DFT results

w-aluminum nitride, point defect O_i, lowest-energy structure on the migration pathway; HSE (remark: not checked against measurements); minimum principal component of the elastic dipole tensor for q = 0 (positive = expansive) 7.2 eV; intermediate eigenvalue of the elastic dipole tensor in charge state 0 (positive for lattice expansion) 11.7 eV; P_1 in the 0 charge state (elastic dipole principal values ordered P_1 ≥ P_2 ≥ P_3, positive for dilatation of the crystal) 17.1 eV
β-silicon nitride, point defect Zr_i, lowest-energy structure on the migration pathway; HSE (remark: the supercell may bias an open shell's anisotropy; not checked against measurements); lowest principal value of the elastic dipole tensor for q = +2, E_F = E_VBM (positive = expansive) 3.9 eV; middle eigenvalue of the elastic dipole tensor, charge state +2, E_F at the valence band maximum (positive for lattice expansion) 10.1 eV; P_max(q = +2, E_F = E_VBM), largest eigenvalue of the elastic dipole tensor (positive = expansion) 10.1 eV
wurtzite gallium(III) nitride, Vac_N-P_N complex, lowest-energy structure on the migration pathway; DD-r²SCAN (remark: a rival form or path lies close; not checked against measurements); lowest principal value of the elastic dipole tensor for q = +1, E_F = E_VBM (positive = expansive) 13.1 eV; middle eigenvalue of the elastic dipole tensor, charge state +1, E_F at the valence band maximum (positive for lattice expansion) 18.1 eV; P_max(q = +1, E_F = E_VBM), largest eigenvalue of the elastic dipole tensor (positive = expansion) 19.1 eV
4H-silicon carbide, H_i-C_i complex, ground-state configuration in each charge state; HSE (remark: not checked against measurements); lowest principal value of the elastic dipole tensor for q = +1, E_F = E_VBM (positive = expansive) 11.8 eV; middle eigenvalue of the elastic dipole tensor, charge state +1, E_F at the valence band maximum (positive for lattice expansion) 15.3 eV; P_max(q = +1, E_F = E_VBM), largest eigenvalue of the elastic dipole tensor (positive = expansion) 30.4 eV
zinc-blende Si0.5Ge0.5, point defect N_i, atomically ordered alloy, minimum-energy site along the migration pathway; HSE (remark: not checked against measurements); lowest principal value of the elastic dipole tensor for q = -1, E_F = E_VBM (positive = expansive) -0.4 eV; middle eigenvalue of the elastic dipole tensor, charge state -1, E_F at the valence band maximum (positive for lattice expansion) 2.1 eV; P_max(q = -1, E_F = E_VBM), largest eigenvalue of the elastic dipole tensor (positive = expansion) 9.2 eV
m-hafnia, N_i-N_i complex, ground-state configuration in each charge state; HSE (remark: not checked against measurements); lowest principal value of the elastic dipole tensor for q = +2, E_F = E_VBM (positive = expansive) 11.6 eV; middle eigenvalue of the elastic dipole tensor, charge state +2, E_F at the valence band maximum (positive for lattice expansion) 21.2 eV; P_max(q = +2, E_F = E_VBM), largest eigenvalue of the elastic dipole tensor (positive = expansion) 27.6 eV
zinc-blende indium(III) phosphide in F-43m, No. 216, point defect Cu_In, ground-state configuration in each charge state; r²SCAN; minimum principal component of the elastic dipole tensor for q = 0 (positive = expansive) -9.4 eV; intermediate eigenvalue of the elastic dipole tensor in charge state 0 (positive for lattice expansion) -9.1 eV; P_1 in the 0 charge state (elastic dipole principal values ordered P_1 ≥ P_2 ≥ P_3, positive for dilatation of the crystal) -5.1 eV
fluorite-type cobalt disilicide, point defect Sc_Co; r²SCAN (remark: not checked against measurements); algebraically smallest eigenvalue of P_ij, the elastic dipole tensor (positive if the crystal expands) 5.5 eV; P_2, elastic dipole tensor eigenvalue with P_1 ≤ P_2 ≤ P_3 (positive for expansion) 26.7 eV; P_1 (elastic dipole principal values ordered P_1 ≥ P_2 ≥ P_3, positive for dilatation of the crystal) 26.7 eV